First-principles data

Calculations on Hf2AgAs4 in P-4m2 with HSE (remark: doubtful: it includes the strain energy of another functional's geometry) yield an E_f of -0.7 eV atom⁻¹.